bcc Mo Σ13 (510)[001] symmetric tilt grain boundary containing Ir, substituting for Mo 2.2 Å from the boundary plane, one solute atom per 0.76 nm² | r2SCAN (remark: this method missed its lab check) | energy of the segregated solute minus that of the solute on a substitutional site in bulk Mo: -0.67 eV